Calculated properties

[DFT-r2SCAN] monoclinic Ta₃AgO₈ (space group P2₁/c, #14): VB1–VB2 splitting = 0.00 eV
[DFT-r2SCAN] cubic LaBa₂SbO₆ (space group Pn-3, #201): VB1–VB2 splitting = 0.00 eV
[r2SCAN+rVV10] monoclinic ordered BeI₀.₅Cl₁.₅ (space group Cm, #8): VB1–VB2 splitting = 0.42 eV
[DFT-r2SCAN] tetragonal HgPbF₄ (space group I4/mcm, #140): VB1–VB2 splitting = 0.14 eV
[r2SCAN+rVV10] CaSnSeS (space group Pmm2): VB1–VB2 splitting = 2.82 eV
[DFT-r2SCAN] Na2MgSn (space group P63/mmc): VB1–VB2 splitting = 0.00 eV
[r2SCAN+rVV10] triclinic C₂₈H₂₆N₄NiS₄ (space group P-1, #2): VB1–VB2 splitting = 0.13 eV
[r2SCAN+rVV10] cubic CdTl₆I₂Br₆ (space group Fm-3m, #225): VB1–VB2 splitting = 0.00 eV
[r2SCAN+rVV10] Tl2TiCl6 (space group Fm-3m): VB1–VB2 splitting = 0.06 eV
[DFT-r2SCAN] Cs2B2S3O13 (space group P21/c): VB1–VB2 splitting = 0.00 eV
[r2SCAN+rVV10] cubic AlLiRb₂Cl₆ (space group Fm-3m, #225): VB1–VB2 splitting = 0.00 eV
[r2SCAN+rVV10] triclinic C₇H₁₆N₂O₄S (space group P-1, #2): VB1–VB2 splitting = 0.36 eV
[DFT-r2SCAN] orthorhombic BaNH (barium imide) (space group Cmcm, #63): VB1–VB2 splitting = 0.00 eV
[r2SCAN+rVV10] triclinic C₁₂H₁₅ClN₄O₃ (space group P-1, #2): VB1–VB2 splitting = 0.01 eV
[r2SCAN+rVV10] Cs2TiCl2F4 (space group C2/m): VB1–VB2 splitting = 0.00 eV
[r2SCAN+rVV10] orthorhombic SmCsSiS₄ (space group P2₁2₁2₁, #19): VB1–VB2 splitting = 0.00 eV
[r2SCAN+rVV10] rhombohedral Ce₃Rb₄S₈ (space group R-3m, #166): VB1–VB2 splitting = 0.24 eV
[DFT-r2SCAN] monoclinic Sc₃Li₂KS₆ (space group C2/m, #12): VB1–VB2 splitting = 0.00 eV
[DFT-r2SCAN] trigonal TlAs₂O₆ (space group P-31m, #162): VB1–VB2 splitting = 0.66 eV
[r2SCAN+rVV10] triclinic C₁₇H₁₅N₇O (space group P-1, #2): VB1–VB2 splitting = 0.01 eV
[DFT-r2SCAN] monoclinic Mg₂Na₃SbO₆ (space group C2/m, #12): VB1–VB2 splitting = 0.01 eV
[DFT-r2SCAN] tetragonal GeS (germanium monosulfide) (space group P4₂/mnm, #136): VB1–VB2 splitting = 0.00 eV
[DFT-r2SCAN] tetragonal Mg₄KAsP₂ (space group P4/mmm, #123): VB1–VB2 splitting = 0.21 eV
[DFT-r2SCAN] orthorhombic Li₂B₃O₄F₃ (space group P2₁2₁2₁, #19): VB1–VB2 splitting = 0.00 eV